DFT results

compound & space group & case & theory & remark & result & experimental value \\
\hline
AsSBr & P2$_{1}$/c, No. 14 & evaluated at temperature T = 300 K & r²SCAN+rVV10 & - & grain-interior phonon thermal conductivity parallel to a at 100 nm grain size 0.49 W/m·K; single-grain lattice thermal conductivity κ$_{l}$ (b axis, 100 nm grain) 1.3 W/m·K; phonon thermal conductivity in the c direction inside one 100 nm grain 0.82 W/m·K & - \\
FeP$_{3}$O$_{11}$ & C2/c, No. 15 & evaluated at temperature T = 600 K & r²SCAN+U & - & κ$_{L}$ along a 2.0 W/m·K; phonon thermal conductivity along b 0.89 W/m·K; κ$_{ph}$ ∥ c 1.5 W/m·K & - \\
Au$_{2}$ZnF$_{8}$ & P2$_{1}$/c, No. 14 & holes & r²SCAN with spin–orbit coupling & The holes are so heavy that they may hop rather than move in bands, which the calculation assumes & Seebeck coefficient (1e+18 cm⁻³ doping, 600 K) 853 μV/K; Seebeck coefficient (1e+19 cm⁻³ doping, 600 K) 654 μV/K; Seebeck coefficient (1e+20 cm⁻³ doping, 600 K) 456 μV/K; Seebeck coefficient (1e+21 cm⁻³ doping, 600 K) 257 μV/K & - \\
hexagonal barium dibromide & - & - & r²SCAN and r²SCAN+rVV10 & - & optical permittivity ε$_{opt}$ 3.51; ionic dielectric constant ε$_{ion}$ 6.71; optical refractive index 1.87; double refraction 0.026; reflectivity below the band gap 0.092; electronic polarisability 10.9 Å³ per formula unit & BaBr2 (Pnma): refractive index 1.75 (at 589 nm, 298 K) \\
Zn$_{2}$Si$_{2}$AsP$_{3}$ & C2, No. 5 & electrons in the conduction band & HSE06 with spin–orbit coupling & - & (S²σ/τ)_max at T = 900 K subject to abs(S) ≥ 100 μV/K 50 ×10¹⁰ W/(m K² s) & - \\
elpasolite AlNaRb$_{2}$F$_{6}$ & Fm-3m, No. 225 & - & r2SCAN & - & Al–F nearest-neighbor distance 1.82 Å; Na–F nearest-neighbor distance 2.31 Å; Rb–F nearest-neighbor distance 2.93 Å & - \\
MoYO$_{3}$ & Pnma, No. 62 & - & r²SCAN+U and HSE06 & - & frequency of the highest polar LO mode 688 cm⁻¹ & - \\
wurtzite-stannite MgCu$_{2}$SiS$_{4}$ & - & - & r2SCAN & - & elastic stiffness constant C$_{44}$ 26.9 GPa; elastic stiffness constant C$_{55}$ 27.7 GPa; elastic stiffness constant C$_{66}$ 29.7 GPa & - \\